Relaxed structures from a DFT study of an N vacancy near the interface of Si3N4 on GaN(1-100)

They can include metastable forms and reference structures, such as a clean host or a free molecule. Learned potentials proposed many of the starting structures, and made any amorphous part.

A periodic cell (Ga80H18N149Si50, charge +2, net moment 1 μB), relaxed in r2SCAN:
297
Lattice="12.7344 0 0 0 10.3688 0 -0.7444 -0.0573 24.4299" pbc="T T T"
H 7.712 9.928 0.026
Ga 4.687 2.39 0.495
Ga 7.772 2.598 0.49
N 1.246 4.53 0.534
Ga 1.442 2.449 0.626
Ga 10.907 2.507 0.615
N 4.528 4.414 0.586
N 7.649 4.611 0.712
N 1.469 9.663 0.728
N 10.841 9.698 0.735
N 10.78 4.511 0.767
Ga 1.313 7.713 0.884
Ga 4.526 7.711 0.895
N 4.755 9.667 0.887
Ga 7.695 7.723 0.989
Ga 10.841 7.731 0.952
N 7.777 9.659 1.008
N 3.073 1.921 1.59
N 12.532 1.936 1.569
N 6.25 1.976 1.612
N 9.315 1.968 1.598
Ga 2.908 5.127 1.553
Ga 12.543 10.349 1.568
Ga 6.074 5.12 1.724
Ga 12.434 5.149 1.667
Ga 3.063 10.334 1.711
Ga 6.228 0.042 1.837
Ga 9.351 0.028 1.789
Ga 9.236 5.157 1.777
N 2.909 7.067 1.775
N 6.077 7.056 1.837
N 12.451 7.097 1.81
N 9.275 7.09 1.883
N 2.945 4.509 3.423
N 12.529 9.716 3.445
Ga 12.528 2.549 3.457
Ga 3.012 2.559 3.452
Ga 6.18 2.568 3.488
Ga 9.329 2.566 3.491
N 6.122 4.506 3.54
N 12.497 4.501 3.487
N 2.992 9.69 3.522
N 9.296 4.505 3.572
Ga 2.943 7.724 3.584
Ga 6.117 7.746 3.63
Ga 12.495 7.752 3.605
N 6.173 9.707 3.623
N 9.359 9.718 3.588
Ga 9.311 7.757 3.664
N 1.399 1.929 4.385
N 4.582 1.931 4.424
N 7.757 1.933 4.448
N 10.942 1.933 4.412
Ga 1.367 5.144 4.411
Ga 4.519 5.151 4.439
Ga 1.381 10.344 4.407
Ga 10.916 5.149 4.464
Ga 7.71 5.159 4.492
N 1.353 7.098 4.493
N 4.523 7.1 4.515
N 7.709 7.108 4.537
N 10.915 7.102 4.527
Ga 4.561 10.348 4.481
Ga 10.971 10.35 4.451
Ga 7.766 10.354 4.507
Ga 1.394 2.562 6.252
Ga 4.577 2.573 6.28
Ga 7.759 2.571 6.298
Ga 10.947 2.56 6.279
N 1.386 4.513 6.263
N 4.554 4.522 6.285
N 7.733 4.517 6.317
N 10.925 4.509 6.302
Ga 1.37 7.744 6.315
Ga 10.92 7.742 6.347
Ga 4.549 7.753 6.336
N 1.384 9.703 6.252
N 4.558 9.709 6.304
N 7.766 9.705 6.316
N 10.964 9.7 6.286
Ga 7.728 7.752 6.355
Ga 2.959 -0.018 7.197
Ga 6.164 -0.011 7.191
N -0.188 1.923 7.213
N 2.979 1.937 7.207
N 6.167 1.944 7.231
N 9.36 1.928 7.223
Ga -0.205 5.14 7.208
Ga 9.327 5.147 7.239
Ga 2.969 5.159 7.217
Ga 6.144 5.164 7.235
N -0.217 7.094 7.234
N 2.956 7.111 7.238
Ga -0.183 10.337 7.208
Ga 9.369 10.341 7.196
N 6.136 7.116 7.263
N 9.319 7.099 7.255
Ga 2.996 2.592 9.05
N -0.166 9.688 9.049
N 2.975 9.72 9.034
N 6.178 9.732 9.004
N 9.366 9.688 9.011
Ga -0.176 2.544 9.068
Ga 6.187 2.601 9.078
Ga 9.37 2.561 9.072
N -0.194 4.494 9.053
N 2.998 4.539 9.072
N 6.169 4.543 9.08
N 9.316 4.508 9.087
Ga -0.228 7.731 9.053
Ga 9.301 7.733 9.084
Ga 2.967 7.764 9.055
Ga 6.149 7.777 9.088
Ga 4.588 0.041 9.88
Ga 7.781 -0.01 9.896
Ga 10.955 10.298 9.931
N 1.428 1.92 10.027
N 10.97 1.885 10.014
N 4.579 2 10.011
N 7.791 1.955 10.035
Ga 1.394 5.14 9.978
Ga 10.932 5.105 9.966
Ga 4.597 5.192 10.017
N 1.368 7.099 9.959
N 4.549 7.14 9.998
N 10.903 7.055 9.954
Ga 1.412 10.335 10.005
Ga 7.733 5.166 10.058
N 7.711 7.116 10.061
Ga 1.322 7.753 11.75
N 10.973 9.598 11.72
N 7.792 9.704 11.674
N 4.646 9.79 11.655
Ga 4.616 2.696 11.847
N 10.931 4.418 11.79
N 1.426 4.48 11.82
Ga 10.844 7.657 11.764
Ga 4.511 7.836 11.792
Ga 1.481 2.536 11.86
Ga 11.008 2.48 11.857
Ga 7.825 2.618 11.88
N 4.647 4.644 11.889
N 7.7 4.563 11.942
Ga 7.666 7.777 11.906
N 1.451 9.714 11.878
Ga 6.248 0.066 12.558
N -0.284 6.988 12.632
N 6.209 1.988 12.667
Ga -0.206 4.987 12.735
N 2.871 7.13 12.73
Ga 9.389 10.152 12.654
Ga 3.172 -0.017 12.764
N -0.089 1.855 12.842
Ga 9.367 4.989 12.814
Ga 2.981 5.199 12.763
N 9.284 6.971 12.804
Ga -0.204 10.246 12.772
N 9.466 1.74 12.887
N 3.098 1.952 12.945
N 6.02 7.393 12.964
Ga 6.149 5.329 13.058
H 6.176 2.17 13.673
Si 2.683 8.027 14.245
N 3.863 9.202 14.166
H 11.889 9.934 14.155
Si -0.28 7.488 14.278
N 9.002 9.248 14.269
N 9.364 3.921 14.438
N -0.306 4.055 14.403
N 3.242 4.383 14.414
Si 5.469 8.579 14.38
N 6.386 9.998 14.392
Si 0.004 2.423 14.51
Si 9.299 7.583 14.474
Si 9.562 2.241 14.571
Si 3.04 2.692 14.581
N 1.065 8.543 14.608
N 6.074 5.036 15.022
N 10.908 7.552 14.974
H 11.35 0.688 15.171
Si 7.877 10.073 15.21
N 1.543 2.174 15.318
N 0.329 6.363 15.376
N 11.334 1.685 15.466
Si 4.534 4.453 15.536
N 8.45 6.378 15.558
N 8.583 1.281 15.662
N 2.864 7.224 15.737
N 4.373 2.664 15.773
Si -0.326 4.927 15.848
N 5.585 7.608 15.795
Si 9.207 4.757 15.91
H 10.979 7.311 15.954
Si 6.773 6.342 16.08
Si 1.258 7.545 16.106
H 7.308 3.649 16.449
N 10.822 4.909 16.543
N 7.682 9.115 16.595
Si 4.197 7.137 16.719
H 6.709 8.85 16.727
N 2.311 0.113 16.886
N 8.222 3.645 16.904
Si 1.794 1.786 17.002
N 4.286 5.391 16.999
H 1.625 5.104 17.105
N 0.69 4.728 17.23
Si 8.571 1.967 17.306
Si 11.546 1.448 17.421
Si 4.519 2.235 17.436
N 0.737 8.129 17.578
H 9.925 9.792 17.645
N 12.052 10.159 17.697
Si 1.062 9.821 17.832
N 0.312 2.166 17.889
N 4.837 0.593 18.024
N 6.596 6.278 17.98
Si 8.541 9.513 17.986
N 10.135 2.207 18.132
N 2.936 2.511 18.074
N 3.856 8.09 18.134
Si 3.479 9.83 18.11
N 5.666 3.302 18.235
Si 10.957 5.416 18.151
N 7.773 0.738 18.35
Si 5.35 5.098 18.304
N 10.935 7.121 18.318
Si 11.973 8.44 18.356
Si 0.461 3.779 18.612
H 2.278 6.217 18.73
N 9.435 5.173 19.007
N 8.484 8.117 18.994
Si 6.236 0.292 19.057
N 11.675 4.22 19.221
N 2.102 9.847 19.241
Si 6.888 7.534 19.305
Si 10.07 3.556 19.405
Si 3.344 6.945 19.405
Si 9.576 6.888 19.41
N 6.07 9.026 19.422
Si 2.8 2.819 19.788
N 1.675 4.132 19.78
N 4.623 5.765 19.771
Si 5.841 2.766 19.898
H 7.525 4.383 19.883
N -0.304 8.769 19.974
H 12.061 1.382 20.168
H 5.388 8.958 20.174
N 6.065 1.177 20.528
N 4.326 3.157 20.479
Si 1.432 8.887 20.474
N 6.985 3.844 20.562
N 2.033 1.709 20.843
N 2.638 7.684 20.811
N 9.507 2.93 20.949
N 10.024 6.964 21.024
N 6.866 7.22 21.016
H 2.582 0.889 21.051
N 11.94 1.211 21.173
Si 4.616 4.692 21.163
H 6.861 6.252 21.298
H 10.723 6.257 21.251
Si 11.98 9.685 21.348
Si 1.616 4.777 21.383
Si 10.202 1.53 21.645
Si 7.981 3.299 21.889
H 11.184 4.183 21.933
N 0.786 9.508 21.948
Si 0.802 1.994 21.975
N 3.165 4.806 22.011
N 0.677 3.637 22.223
Si 5.878 1.023 22.313
N 1.013 6.142 22.318
Si 9.786 7.891 22.402
Si 2.433 7.385 22.544
Si 6.911 8.264 22.465
N 10.911 9.218 22.526
N 5.483 4.847 22.684
N 8.482 9.038 22.698
N 5.739 9.593 22.673
N 11.221 4.671 22.812
N 7.1 2.141 22.906
N 8.351 4.669 22.857
N 2.74 9.108 23.172
N 4.424 1.246 23.328
N 10.01 1.409 23.345
Si 0.134 4.89 23.255
N 0.964 1.3 23.496
Si 3.959 5.171 23.471
Si 6.886 5.346 23.541
Si 1.278 9.988 23.5
Si 9.745 10.077 23.474
Si 9.831 5.186 23.597
Si 4.209 9.908 23.566
N 3.568 6.79 23.664
N 9.943 6.858 23.724
N 6.821 7.039 23.67
H 0.309 7.308 23.853

A periodic cell (Ga80H18N149Si50, charge +2, net moment 1 μB), relaxed in r2SCAN:
297
Lattice="12.7344 0 0 0 10.3688 0 -0.7444 -0.0573 24.4299" pbc="T T T"
H 7.718 9.924 0.007
Ga 4.676 2.385 0.474
Ga 7.768 2.586 0.485
N 4.523 4.422 0.547
N 1.228 4.524 0.583
Ga 1.458 2.423 0.664
Ga 10.913 2.489 0.736
N 10.818 4.491 0.748
N 7.663 4.608 0.703
N 1.443 9.668 0.703
N 10.847 9.723 0.702
Ga 1.323 7.724 0.879
Ga 4.526 7.724 0.933
Ga 10.87 7.729 0.889
N 4.73 9.664 0.858
Ga 7.704 7.725 0.973
N 7.77 9.659 0.99
N 3.089 1.922 1.612
N 12.553 1.928 1.623
N 6.242 1.976 1.597
N 9.295 1.959 1.625
Ga 2.925 5.127 1.565
Ga 12.543 10.338 1.575
Ga 6.082 5.115 1.709
Ga 12.438 5.167 1.691
Ga 3.041 10.331 1.681
Ga 6.212 0.039 1.807
Ga 9.35 0.012 1.77
Ga 9.252 5.157 1.758
N 2.908 7.063 1.786
N 6.095 7.053 1.828
N 9.307 7.093 1.839
N 12.454 7.107 1.802
N 2.951 4.504 3.426
N 12.529 9.711 3.449
Ga 12.541 2.547 3.49
Ga 3.021 2.554 3.465
Ga 6.179 2.561 3.479
Ga 9.323 2.561 3.508
N 6.125 4.501 3.524
N 12.499 4.501 3.499
N 2.988 9.689 3.504
N 9.307 4.504 3.553
Ga 2.943 7.725 3.59
Ga 6.127 7.744 3.622
Ga 9.326 7.751 3.636
Ga 12.497 7.752 3.601
N 6.17 9.705 3.598
N 9.362 9.71 3.572
N 1.411 1.925 4.402
N 4.59 1.926 4.427
N 7.752 1.927 4.447
N 10.941 1.93 4.42
Ga 1.373 5.143 4.418
Ga 4.527 5.148 4.437
Ga 1.385 10.339 4.406
Ga 10.968 10.345 4.447
Ga 10.917 5.146 4.468
Ga 7.715 5.155 4.477
N 1.354 7.095 4.491
N 4.531 7.097 4.506
N 7.724 7.104 4.514
N 10.917 7.097 4.518
Ga 4.561 10.343 4.466
Ga 7.765 10.346 4.489
N 1.386 9.697 6.248
Ga 1.4 2.556 6.263
Ga 4.582 2.566 6.281
Ga 7.758 2.565 6.297
Ga 10.947 2.553 6.285
N 1.389 4.508 6.264
N 4.558 4.516 6.279
N 7.737 4.512 6.302
N 10.926 4.503 6.301
Ga 1.371 7.739 6.313
Ga 4.554 7.748 6.329
Ga 7.735 7.745 6.338
Ga 10.921 7.737 6.34
N 4.56 9.704 6.291
N 7.767 9.698 6.299
N 10.964 9.694 6.28
Ga 6.166 -0.018 7.179
N -0.186 1.915 7.214
N 2.985 1.93 7.209
N 6.169 1.937 7.23
N 9.358 1.921 7.221
Ga -0.203 5.134 7.207
Ga 9.327 5.14 7.235
Ga 2.974 5.153 7.215
Ga 6.15 5.158 7.227
N -0.217 7.087 7.226
N 2.961 7.105 7.228
N 6.144 7.11 7.247
N 9.321 7.092 7.245
Ga -0.183 10.329 7.204
Ga 2.963 10.344 7.191
Ga 9.368 10.334 7.189
N -0.193 4.484 9.05
Ga -0.228 7.722 9.046
Ga 2.969 7.756 9.046
N -0.166 9.679 9.042
N 2.977 9.712 9.025
N 6.181 9.724 8.992
N 9.368 9.679 9.002
Ga -0.175 2.535 9.07
Ga 2.998 2.584 9.051
Ga 6.19 2.593 9.076
Ga 9.37 2.552 9.072
N 2.999 4.531 9.068
N 6.172 4.535 9.07
N 9.317 4.498 9.08
Ga 9.302 7.724 9.075
Ga 6.155 7.769 9.074
Ga 4.59 0.033 9.868
Ga 7.783 -0.019 9.888
N 10.903 7.044 9.943
N 1.37 7.089 9.946
Ga 10.956 10.287 9.926
N 1.429 1.91 10.026
N 7.792 1.946 10.031
N 10.97 1.875 10.011
N 4.582 1.991 10.008
Ga 1.394 5.13 9.975
Ga 10.932 5.094 9.963
Ga 4.601 5.183 10.009
N 4.554 7.131 9.98
N 7.713 7.106 10.048
Ga 1.413 10.325 9.998
Ga 7.734 5.157 10.052
N 4.647 9.782 11.641
Ga 1.321 7.741 11.737
N 10.975 9.585 11.714
N 7.796 9.694 11.664
Ga 4.615 2.687 11.845
N 10.93 4.402 11.784
N 1.425 4.466 11.816
Ga 10.844 7.644 11.753
Ga 4.516 7.827 11.773
Ga 1.479 2.522 11.863
Ga 11.008 2.465 11.858
Ga 7.828 2.608 11.879
N 4.649 4.633 11.879
N 7.7 4.554 11.933
Ga 7.668 7.767 11.894
N 1.451 9.702 11.867
Ga 6.25 0.059 12.541
N -0.284 6.966 12.613
N 6.209 1.979 12.661
Ga -0.208 4.965 12.735
N 2.878 7.117 12.703
Ga 9.391 10.139 12.651
Ga 3.173 -0.026 12.752
N -0.09 1.84 12.845
Ga 9.367 4.976 12.807
Ga 2.982 5.187 12.751
N 9.285 6.961 12.789
Ga -0.202 10.232 12.77
N 9.466 1.725 12.885
N 3.096 1.942 12.944
N 6.022 7.384 12.946
Ga 6.15 5.32 13.047
H 6.177 2.154 13.668
N 3.863 9.193 14.147
Si 2.691 8.011 14.215
H 11.894 9.92 14.153
Si -0.277 7.459 14.258
N 9 9.235 14.266
N 9.355 3.904 14.427
N -0.326 4.035 14.406
N 3.241 4.375 14.402
Si 5.47 8.572 14.359
N 6.384 9.991 14.372
Si -0.008 2.404 14.52
Si 9.302 7.57 14.459
Si 9.563 2.224 14.572
Si 3.033 2.686 14.582
N 1.07 8.513 14.573
N 6.074 5.031 15.008
N 10.912 7.53 14.953
H 11.339 0.663 15.187
Si 7.87 10.065 15.199
N 1.536 2.179 15.326
N 0.332 6.333 15.357
N 11.327 1.66 15.48
Si 4.533 4.45 15.523
N 8.453 6.368 15.535
N 8.571 1.272 15.655
N 2.875 7.201 15.701
N 4.371 2.663 15.769
N 5.585 7.601 15.77
Si 9.195 4.741 15.896
Si -0.342 4.91 15.851
H 10.981 7.332 15.944
Si 6.78 6.344 16.058
Si 1.27 7.518 16.066
H 7.295 3.634 16.427
N 10.805 4.876 16.541
N 7.659 9.115 16.584
Si 4.199 7.133 16.694
H 6.685 8.865 16.722
N 2.297 0.125 16.882
N 8.205 3.635 16.891
Si 1.777 1.794 17.015
N 4.287 5.39 16.986
H 1.587 5.119 17.144
Si 8.557 1.959 17.301
N 0.657 4.727 17.253
Si 4.511 2.241 17.433
Si 11.534 1.408 17.48
N 0.758 8.112 17.525
H 9.907 9.807 17.584
Si 1.059 9.8 17.822
N 12.053 10.118 17.768
N 0.296 2.164 17.905
N 6.615 6.279 17.939
N 4.826 0.596 18.015
Si 8.535 9.516 17.965
N 10.112 2.201 18.139
N 2.93 2.534 18.075
Si 10.92 5.388 18.147
N 3.858 8.098 18.102
Si 3.472 9.834 18.09
N 5.652 3.304 18.242
N 7.755 0.733 18.348
Si 5.371 5.109 18.273
N 10.912 7.092 18.272
Si 12.021 8.35 18.368
Si 0.43 3.774 18.636
H 2.309 6.213 18.751
N 9.402 5.166 19.017
N 8.476 8.114 18.957
Si 6.218 0.29 19.057
N 11.641 4.216 19.249
N 2.105 9.825 19.226
Si 6.889 7.529 19.284
Si 10.036 3.531 19.424
Si 9.57 6.895 19.391
Si 3.368 6.976 19.396
N 6.063 9.02 19.436
N 4.697 5.84 19.735
Si 2.804 2.866 19.783
N 1.643 4.157 19.805
Si 5.806 2.782 19.91
H 7.535 4.361 19.888
N -0.207 8.483 19.986
H 5.389 8.951 20.196
H 12.034 1.813 20.326
N 6.007 1.186 20.524
N 4.313 3.255 20.497
Si 1.432 8.878 20.474
N 6.986 3.828 20.565
H 2.407 0.777 20.693
N 2.083 1.721 20.802
N 2.671 7.704 20.821
N 9.497 2.904 20.985
H 11.127 6.787 20.997
N 10.14 7.052 20.974
N 6.962 7.217 21.004
Si 4.668 4.794 21.131
Si 11.854 9.636 21.154
N 12.047 1.787 21.339
H 6.961 6.25 21.292
Si 1.657 4.846 21.385
H 11.246 4.69 21.782
N 0.717 9.721 21.805
Si 7.973 3.242 21.877
N 3.217 5.091 21.928
Si 0.932 2.021 22
Si 10.703 2.464 22.118
Si 5.856 1.006 22.31
N 0.933 6.154 22.326
N 1.003 3.658 22.394
Si 9.849 7.917 22.397
Si 6.959 8.279 22.45
Si 2.475 7.378 22.537
N 10.999 9.212 22.577
N 11.202 4.291 22.731
N 5.506 4.87 22.677
N 8.538 9.068 22.685
N 5.729 9.572 22.657
N 7.093 2.108 22.914
N 8.365 4.631 22.851
N 2.659 9.111 23.131
N 4.408 1.229 23.318
Si 0.238 4.825 23.31
N 10.122 1.534 23.418
Si 1.195 10.004 23.428
Si 9.847 10.159 23.422
N 1.014 1.321 23.534
Si 3.989 5.229 23.455
Si 6.916 5.343 23.533
Si 4.158 9.891 23.531
Si 9.851 5.119 23.573
N 3.599 6.841 23.699
N 10.076 6.781 23.651
N 6.896 7.04 23.65
H 0.342 7.315 23.855

A periodic cell (Ga80H18N149Si50, charge +3), relaxed in r2SCAN:
297
Lattice="12.7344 0 0 0 10.3688 0 -0.7444 -0.0573 24.4299" pbc="T T T"
Ga 7.772 2.587 0.447
Ga 4.71 2.385 0.483
Ga 1.423 2.328 0.577
N 4.514 4.383 0.58
N 1.187 4.474 0.56
N 7.645 4.621 0.649
N 10.864 9.721 0.618
Ga 10.91 2.489 0.692
N 10.798 4.501 0.685
N 1.505 9.511 0.652
N 4.725 9.636 0.731
Ga 10.85 7.721 0.831
Ga 1.315 7.591 0.85
Ga 4.468 7.696 0.856
Ga 7.676 7.731 0.918
N 7.772 9.66 0.942
N 3.069 1.875 1.522
Ga 12.557 10.286 1.528
N 12.544 1.88 1.58
N 6.255 1.956 1.588
N 9.297 1.958 1.585
Ga 2.899 5.085 1.57
Ga 3.054 10.286 1.635
Ga 9.357 0.009 1.724
Ga 6.09 5.116 1.705
Ga 12.409 5.143 1.673
Ga 9.235 5.155 1.72
Ga 6.205 0.014 1.767
N 2.9 7.016 1.786
N 6.053 7.055 1.755
N 9.287 7.093 1.772
N 12.414 7.084 1.765
Ga 3.004 2.521 3.422
N 2.936 4.468 3.409
N 12.531 9.69 3.402
Ga 12.535 2.522 3.457
Ga 6.179 2.55 3.468
Ga 9.319 2.553 3.481
N 6.12 4.494 3.502
N 9.296 4.501 3.511
N 12.484 4.479 3.468
N 2.993 9.672 3.459
N 6.158 9.692 3.55
N 9.361 9.705 3.521
Ga 2.932 7.707 3.577
Ga 6.105 7.732 3.58
Ga 9.316 7.745 3.592
Ga 12.483 7.735 3.574
N 1.404 1.905 4.366
N 4.577 1.916 4.388
N 7.75 1.92 4.424
N 10.935 1.92 4.387
Ga 1.359 5.124 4.402
Ga 4.516 5.133 4.421
Ga 10.905 5.138 4.446
Ga 1.384 10.321 4.379
Ga 4.557 10.333 4.443
Ga 10.964 10.337 4.416
Ga 7.711 5.152 4.459
N 1.338 7.08 4.466
N 4.524 7.084 4.481
N 7.71 7.103 4.467
N 10.9 7.091 4.484
Ga 7.761 10.339 4.455
Ga 1.397 2.55 6.242
N 1.383 4.503 6.241
N 1.386 9.693 6.221
N 10.96 9.695 6.248
Ga 4.571 2.563 6.26
Ga 7.753 2.565 6.282
Ga 10.942 2.551 6.264
N 4.551 4.513 6.257
N 7.731 4.515 6.28
N 10.918 4.503 6.274
Ga 1.365 7.735 6.298
Ga 4.548 7.746 6.311
Ga 7.727 7.747 6.31
Ga 10.914 7.737 6.316
N 4.557 9.703 6.264
N 7.761 9.7 6.266
Ga 6.162 -0.013 7.165
N -0.19 1.917 7.188
N 2.979 1.931 7.192
N 6.159 1.943 7.208
N 9.354 1.926 7.199
Ga -0.209 5.136 7.188
Ga 9.322 5.148 7.217
Ga 2.968 5.154 7.202
Ga 6.141 5.163 7.213
N 2.956 7.108 7.215
N 6.138 7.116 7.227
N 9.313 7.101 7.221
N 12.511 7.091 7.207
Ga -0.186 10.331 7.184
Ga 2.962 10.344 7.182
Ga 9.362 10.338 7.17
Ga 2.996 2.592 9.043
N -0.193 4.497 9.026
Ga -0.223 7.736 9.035
Ga 2.972 7.767 9.043
N -0.168 9.692 9.024
N 2.982 9.724 9.019
N 6.176 9.739 8.978
N 9.361 9.697 8.988
Ga -0.176 2.546 9.05
Ga 6.177 2.607 9.064
Ga 9.365 2.568 9.054
N 2.998 4.541 9.052
N 9.314 4.517 9.061
N 6.16 4.551 9.056
Ga 9.3 7.743 9.059
Ga 6.146 7.784 9.062
Ga 4.596 0.047 9.882
Ga 7.774 0.004 9.886
Ga 10.935 5.117 9.94
N 1.373 7.106 9.948
N 10.907 7.068 9.931
Ga 10.954 10.305 9.917
N 1.424 1.924 10.013
N 10.968 1.894 9.987
N 4.575 2.008 10.011
N 7.782 1.97 10.009
Ga 1.394 5.145 9.961
Ga 4.591 5.199 10.012
Ga 7.726 5.182 10.031
N 7.708 7.133 10.027
N 4.552 7.151 9.992
Ga 1.412 10.337 9.99
Ga 10.865 7.679 11.744
Ga 1.339 7.758 11.748
N 10.973 9.621 11.715
N 7.788 9.736 11.67
N 4.666 9.813 11.665
Ga 11.005 2.497 11.83
N 10.934 4.436 11.761
N 1.427 4.486 11.796
Ga 4.527 7.856 11.799
Ga 1.474 2.542 11.854
Ga 7.814 2.642 11.854
Ga 4.605 2.704 11.86
N 7.691 4.591 11.911
N 4.633 4.654 11.887
Ga 7.656 7.81 11.872
N 1.452 9.724 11.861
Ga 6.27 0.088 12.613
N -0.263 6.974 12.624
N 6.208 2.011 12.672
Ga -0.205 4.978 12.715
N 9.28 7.022 12.745
Ga 9.381 10.189 12.655
Ga 3.173 0.001 12.752
N 9.451 1.793 12.841
N -0.099 1.88 12.838
Ga 9.365 5.039 12.757
Ga 2.966 5.201 12.766
N 2.887 7.142 12.75
Ga -0.2 10.261 12.777
N 3.073 1.965 12.96
Ga 6.141 5.365 13.03
N 6.036 7.426 12.96
H 6.197 2.219 13.673
N 3.87 9.246 14.172
H 11.869 9.984 14.158
Si -0.26 7.46 14.273
Si 2.692 8.061 14.254
N 9.004 9.308 14.287
N 9.399 4.019 14.392
N -0.23 4.085 14.415
N 3.164 4.383 14.431
Si 9.299 7.643 14.399
Si 5.484 8.645 14.428
Si 9.54 2.33 14.511
Si -0.012 2.424 14.522
N 1.053 8.576 14.547
N 6.434 10.03 14.473
Si 2.98 2.679 14.617
N 10.903 7.513 14.902
N 6.029 5.067 14.984
H 11.239 0.739 15.085
Si 7.938 10.156 15.317
N 11.244 1.734 15.397
N 1.508 2.034 15.369
Si 4.492 4.47 15.516
N 0.335 6.439 15.499
N 8.424 6.484 15.505
N 8.511 1.453 15.587
N 4.331 2.685 15.771
N 2.833 7.373 15.815
N 5.592 7.651 15.807
Si 9.21 4.874 15.85
Si -0.308 4.955 15.862
H 10.947 7.261 15.881
Si 6.746 6.372 16.039
Si 1.217 7.741 16.124
H 7.255 3.881 16.256
N 10.81 4.973 16.536
Si 4.207 7.176 16.721
H 8.273 8.369 16.657
N 8.118 3.869 16.808
N 8.021 9.337 16.825
N 4.279 5.428 16.977
Si 1.636 1.573 17.072
H 1.615 4.888 17.141
Si 8.415 2.196 17.2
N 0.666 4.533 17.218
N 2.15 -0.028 17.339
Si 11.196 1.401 17.332
Si 4.432 2.24 17.418
N 0.514 8.424 17.491
N 10.689 10.084 17.482
N 0.081 1.902 17.882
N 6.632 6.307 17.927
N 4.814 0.616 18
N 9.974 2.42 18.033
Si 11.661 8.735 18.043
N 2.82 2.437 18.062
Si 10.988 5.466 18.145
N 7.674 1.033 18.2
N 5.573 3.322 18.222
Si 5.384 5.121 18.248
N 3.898 8.052 18.187
Si 3.561 9.795 18.24
Si 8.93 9.873 18.247
N 11.046 7.162 18.277
Si 0.322 3.562 18.567
Si 1.158 9.58 18.6
Si 6.289 0.358 18.915
H 2.232 6.214 18.866
N 8.665 8.166 18.945
N 9.485 5.309 19.132
N 11.634 4.214 19.211
Si 7.062 7.624 19.162
N 6.199 9.095 19.325
Si 10.007 3.603 19.375
Si 3.411 6.908 19.417
Si 9.745 7.008 19.395
N -0.376 9.44 19.515
H 9.398 -0.002 19.598
N 4.68 5.738 19.733
N 2.488 9.702 19.662
Si 2.766 2.675 19.778
N 1.522 3.879 19.784
Si 5.781 2.771 19.858
H 7.39 4.494 19.916
H 5.654 9.039 20.18
H 11.845 1.296 20.324
N 6.07 1.2 20.468
N 4.255 3.154 20.507
N 6.883 3.888 20.565
N 9.449 2.942 20.917
N 7.052 7.271 20.919
N 10.709 7.445 20.892
N 2.147 1.595 20.977
N 2.937 7.509 20.966
Si 4.633 4.702 21.107
H 11.311 6.644 21.109
Si 11.976 9.012 21.105
N 12.003 1.833 21.169
H 6.718 6.354 21.175
Si 2.327 9.067 21.221
Si 1.516 4.5 21.333
H 2.916 1.267 21.559
H 11.247 4.651 21.709
Si 7.96 3.295 21.814
N 3.093 4.98 21.915
N 0.723 9.011 21.902
Si 0.796 1.885 21.968
Si 10.664 2.449 22.01
N 0.772 5.9 22.117
Si 5.963 1.067 22.238
Si 2.395 6.602 22.277
Si 9.913 8.013 22.376
Si 6.997 8.308 22.38
N 10.989 9.398 22.425
N 0.946 3.464 22.513
N 8.569 9.086 22.64
N 5.814 9.647 22.609
N 11.161 4.261 22.659
N 5.42 4.892 22.672
N 8.334 4.698 22.777
N 2.815 9.591 22.783
N 7.163 2.156 22.872
N 4.553 1.359 23.3
Si 0.144 4.704 23.297
N 10.089 1.591 23.361
Si 1.154 9.853 23.398
Si 9.859 10.242 23.361
N 0.747 1.112 23.456
Si 9.825 5.123 23.514
Si 3.942 5.157 23.51
Si 6.881 5.373 23.483
N 10.103 6.792 23.536
Si 4.286 10.042 23.472
N 6.839 7.071 23.581
N 3.31 6.73 23.687
H 0.327 7.011 23.867
H 6.969 9.872 24.39
